We ran LDA on HgInGa4Se8 (space group P-42m) ((001) plane strained biaxially by +1%) and found that its density of states within about 0.4 eV of the Fermi level is 0.254 states/eV per atom.
We ran r²SCAN on In6AlP3As4 (space group R3m) (at a pressure of 3 GPa) and found that its density of states within about 0.4 eV of the Fermi level is 0.387 states/eV per atom.